Calculated properties

When C1 Ga3 (R3̄m) is calculated with BEEF-vdW, the computed E_g is 0.00 eV.
We ran TM on Pd2 Sc1 Zn3 (P6/mmm) and found that its formation energy from the elements is -0.53 eV atom⁻¹.
We ran HSE06 hybrid DFT on Pt2 Ta1 (Cmcm) and found that its computed E_g is 0.00 eV.
We ran DFT (PBEsol) on Cu3 Li1 S1 Se1 (P3m1) and found that its computed E_g is 0.39 eV.